First-principles data

compound; system; method; remark; ¹⁷O QCC (C_Q) [MHz]; asymmetry parameter of the nuclear quadrupole interaction
underdense amorphous InGaZnO4 of density 5.24 g/cm³; "O atom (bonded to 1 In and 2 Ga; 2.93 Å from the defect) at an O vacancy holding one H (charge +1; as H on metal; the missing O was bonded to 2 In and 1 Ga; nearest metals Ga at 1.8 Å, In at 2.3 Å, In at 2.4 Å, Ga at 3.3 Å and In at 3.4 Å)"; r²SCAN; "such values missed their lab check; a learned potential made the glass"; 4.55; 0.88